First-principles data

[DFT (PBEsol)] C (space group Fd-3m), interstitial F, neutral, 1 unpaired electron (remark: from a small supercell, whose images affect the defect strongly; rough, as an atom is too loosely held to be harmonic): k_stretch(F–C) for the nearest C = 25.1 eV/Å², bond-stretching force constant between fluorine and its 2nd closest carbon atom = 3.2 eV/Å², k_stretch(F–C) for the 3rd nearest C = 15.8 eV/Å², F–C stretching force constant for the 4th to 5th nearest C atoms = 13.9 eV/Å²